DFT results

Within r²SCAN, TaMoAs4 [P2/m] is found to have a mean distance from Ta to its 11 nearest neighbours of 2.845 Å.
Zn substituting for Al in CaAu2Al [Pnma] (1 in 8) was studied in DFT-LDA (remark: doubtful: it includes the strain energy of another functional's geometry), where its substitution energy equals 0.62 eV.
Within GGA-PBEsol, Al2CuAg2 [R-3m] is found to have a bulk modulus of 115 GPa.
BiSnIn(11-20) surface [P3m1] (6.8-Å-thick slab) was studied in HSE12s, where its calculated band gap equals 0.00 eV.
A tantalum-on-platinum substitution in NiPt2Fe [P4/mmm] (1 of 16 replaced) was studied in GGA-PBEsol, where its lattice constant a equals 3.815 Å, its lattice constant c equals 3.631 Å, its mean distance from the doped site to its 12 nearest neighbours equals 2.650 Å and its change in volume per atom equals 0.115 %.
Within r²SCAN, a cadmium-on-aluminum substitution (site 1 of 2) in TaAlBa2O6 [R-3m] (1 of 4 replaced) is found to have a net spin moment of the cell of 1 μB and a largest spin moment on one atom of 0.174 μB.
Nb2Ta2Ti(110) surface [C2/m] (8.7-Å-thick slab) was studied in r²SCAN+SOC, where its work function equals 3.96 eV.
Within SevenNet-0 (machine-learned potential), the (001) surface of Hf2Au8Zn [Immm] (19.0 Å film) is found to have a surface energy of 1.12 J/m².
Lu2Si2O7 [P43212] was studied in r²SCAN+D3(BJ)-ATM (remark: doubtful: it includes the strain energy of another functional's geometry), where its formation energy equals -3.51 eV per atom.
Neutral interstitial cobalt in Co3Te4 [R-3m] (28-atom supercell, Co-rich conditions) was studied in rVV10, where its formation energy equals 0.55 eV.
Within GGA-PBEsol, a platinum-on-copper substitution in CuAu-ordered InCuS2 [P-4m2] (1 of 8 replaced) is found to have a substitution energy of 1.41 eV.
Within PBEsol+U, BiFe2SbO8 [Immm] (remark: not the ground state) is found to have a largest spin moment on one atom of 4.400 μB.
A selenium-on-sulfur substitution (site 2 of 3) in Hf3Sr2S8 [C2/m] (1 of 16 replaced) was studied in HSE, where its lattice constant a equals 14.39 Å, its lattice constant b equals 7.623 Å, its lattice constant c equals 6.477 Å, its mean distance from the doped site to its 2 nearest neighbours equals 2.614 Å and its change in volume per atom equals 0.657 %.
Zn substituting for Pt (next to 8 Al, 2 Cu and 1 Pt) in Pt2NiCuAl6 [Cm] (1 in 6) was studied in GGA-PBEsol (remark: doubtful), where its substitution energy equals 2.75 eV.
A neutral vacancy on the oxygen sublattice (site 6 of 8) in Ag2Te3Mo3O16 [C2] (24-atom simulation cell, with respect to the elemental phases) was studied in r²SCAN, where its formation energy equals 2.93 eV.
A tantalum-on-zirconium substitution (site 2 of 2) in Ni3Ti-type Pt3Zr (1 of 8 replaced) was studied in r²SCAN+D3(BJ)-ATM, where its density of states within about 0.4 eV of the Fermi level equals 0.235 states/eV per atom.
A neutral vacancy on the sodium sublattice (13-fold site) in GaNa5Ge2 [P21/m] (32-atom simulation cell, with respect to the elemental phases) was studied in HSE (remark: doubtful: it includes the strain energy of another functional's geometry), where its formation energy equals 1.12 eV.
Within PBEsol+U, a copper-on-zinc substitution in beta-MoZnO4 (1 of 4 replaced) is found to have a net spin moment of the cell of 0.999 μB and a largest spin moment on one atom of 0.736 μB.
ReZnF6(11-20) surface [R-3] (12.9-Å-thick slab) was studied in HISS (remark: doubtful: it includes the strain energy of another functional's geometry), where its surface energy equals 0.76 J/m².
The (110) surface of Nb5Mo4Al [P4/mmm] (6.9 Å film) was studied in r²SCAN+SOC, where its density of states within about 0.2 eV of the Fermi level equals 0.957 states/eV per atom.
Within HSE, a silicon-on-phosphorus substitution in SnMgP2O8 [C2/m] (1 of 6 replaced) is found to have a lattice constant a of 7.983 Å, a lattice constant b of 5.270 Å, a lattice constant c of 6.552 Å, a mean distance from the doped site to its 4 nearest neighbours of 1.627 Å and a change in volume per atom of -0.413 %.
Within DFT-LDA, Ga2Zn2Ca2Sr(11-20) surface [R-3m] (6.7-Å-thick slab) (remark: doubtful: it includes the strain energy of another functional's geometry) is found to have a surface energy of 1.16 J/m².
Cs4CrSe2S2 [C2] was studied in GGA-PBEsol, where its magnetic moment equals 0.22 μB per atom.
The (101) surface of BaAl2Te4 [P4/nbm] (10.5 Å film) was studied in HISS (remark: doubtful: it includes the strain energy of another functional's geometry), where its surface energy equals 0.47 J/m².
Ir4FeRu [Pmmm] was studied in GGA-PBEsol (remark: without LO-TO splitting), where its highest zone-center phonon equals 218 cm⁻¹.
Neutral interstitial phosphorus in Pt6Y2P [C2/m] (36 atoms/cell) was studied in r²SCAN, where its density of states within about 0.4 eV of the Fermi level equals 0.386 states/eV per atom.
Within MACE-MPA-0 (machine-learned potential), the (10-10) surface of CoAl5 [P-3m1] (7.3 Å film) is found to have a surface energy of 1.07 J/m².
Sr3AgIn [Cmcm] was studied in GGA-PBEsol, where its density of states within about 0.2 eV of the Fermi level equals 0.835 states/eV per atom, its shear modulus (Hill average) equals 12.43 GPa, its Young's modulus (Hill average) equals 31.73 GPa, its Poisson's ratio (Hill average) equals 0.276, its longitudinal speed of sound in a polycrystal equals 2.933 km/s and its transverse speed of sound in a polycrystal equals 1.632 km/s.
CuNb2CS2 [P3m1] was studied in HISS, where its density of states within about 0.4 eV of the Fermi level equals 0.191 states/eV per atom.
A neutral K vacancy in K2CuPbN6O12 [Fmmm] (44-atom cell) was studied in PBEsol+DMFT, where its largest lasting moment of a d shell in the paramagnet equals 0.062 μB and its largest instantaneous moment of a d shell equals 0.415 μB.
In3SnBi [C2/m] was studied in HSE12s+SOC (remark: doubtful), where its density of states within about 0.2 eV of the Fermi level equals 0.419 states/eV per atom.
A neutral Ti-on-Mo antisite (site 2 of 3) in TiMo7 [R-3m] (32-atom cell) was studied in SG4, where its density of states within about 0.4 eV of the Fermi level equals 0.599 states/eV per atom.